DFT (PBE) gives SnInNb6 (space group F4_132, no. 210) a bulk modulus K of 159 GPa.